crystal; space group; system; functional; result
CuNb5; Cmmm; cell parameters taken from V5Cu; r2SCAN+rVV10; average DOS within approximately ±0.2 eV of the Fermi level 0.738 states/eV per atom
Mo3TaCN3; P3m1; -; DFT-PBEsol; K_0 259 GPa
thortveitite (Sc2Si2O7); -; -1.5% (100) biaxial strain; DFT-r2SCAN; static dielectric constant ε_0 10
Rb3ClBr2; Immm; -; DFT-PBEsol; volume 38 Å³ per atom